Calculated properties

| formula | symmetry | functional | remark | E_f [eV/atom] |
|---|---|---|---|---|
| MnFePt₂Ni₈ | C2/m | DFT (r2SCAN) | - | -0.18 |
| ordered Sc₀.₂₅Ga₀.₂₅Al₀.₅N | Pmm2 | r2SCAN+rVV10 | doubtful: it includes the strain energy of another functional's geometry | -1.45 |
| HfTiNb2Se8 | C2/m | rev-vdW-DF2 | doubtful: it includes the strain energy of another functional's geometry | -1.01 |
| Sr3CaSO3 | Amm2 | DFT (r2SCAN) | - | -2.75 |
| RbLi2As | R-3m | MACE-MPA-0 (machine-learned potential) | - | -0.58 |
| Hf₂NbAu | P4/mmm | DFT (r2SCAN) | - | -0.29 |
| Al2Ga2PAs2Sb | P1 | DFT-PBEsol | - | -0.31 |
| Ra4AsP3H4 | R3m | rMS-RPBEl | - | -0.67 |
| Cd₅ZnO₆ | P4̄m2 | mBEEF | - | -1.19 |
| IrPt2Zn | P4/mmm | DFT (r2SCAN) | - | -0.19 |
| dimanganese nitride | P6₃/mmc | DFT (r2SCAN) | - | -0.09 |
| La₃ScS₆ | P3m1 | vdW-DF3-opt2 | - | -2.19 |
| NaAgSe | F4̄3m | rSCAN | - | -0.67 |
| Pb₂SbBr | R3̄m | DFT (LDA) | doubtful: it includes the strain energy of another functional's geometry | -0.41 |
| AgSn | Amm2 | r2SCAN+SOC | doubtful: it includes the strain energy of another functional's geometry | 0.16 |
| CsGeO₆I | P312 | SevenNet-0 (machine-learned potential) | - | -1.13 |
| Mg₄Zn₂GeO₈ | I4/mmm | DFT (r2SCAN) | - | -2.39 |
| Ti₃In | I4/mmm | PET-OMat-S (machine-learned potential) | - | -0.14 |
| NbFeNiSi₂ | I4̄m2 | DFT-PBEsol | - | -0.56 |
| Ce₂CuO₄ | Cmce | DFT (r2SCAN) | - | -2.81 |
| MnCo₄Pd | P2/m | PET-OMat-S (machine-learned potential) | - | 0.06 |
| ordered In₀.₅Al₀.₅Bi | Pmmn | hybrid DFT (HSE06) | - | 0.10 |
| MgMn₂NAs | Cmcm | SevenNet-l3i5 (machine-learned potential) | - | -0.39 |
| HfCu₄Zn | F4̄3m | OFR2 | - | -0.17 |
| YInN₂ | I4₁/amd | DFT (r2SCAN) | - | -0.98 |
| PtIrAl2 | I-4m2 | hybrid DFT (HSE06) | doubtful: it includes the strain energy of another functional's geometry | -0.90 |
| Ag2AuIn | F-43m | PBEsol+D3 | doubtful: it includes the strain energy of another functional's geometry | -0.12 |
| ordered MgSn₀.₅Ge₀.₅As₂ | I4̄ | DFT-PBEsol | - | -0.25 |
| Ta₈Co₃C | P422 | MACE-MPA-0 (machine-learned potential) | - | -0.17 |
| Cd₂ZnS₂Te | I4̄m2 | hybrid DFT (HSE06) | - | -0.72 |
| SrPt₃O₆ | Cmmm | DFT (LDA) | doubtful: it includes the strain energy of another functional's geometry | -1.34 |
| BaCuSn₂ | R3̄m | MACE-MPA-0 (machine-learned potential) | - | -0.38 |